Computed values

Formula  Space group  Theory  Calculated band gap [eV]
Ga₁₆MoTe₇Se₃₂  I4/m  HSEsol  2.59
LaCu7O12  Im-3  HSE06  1.81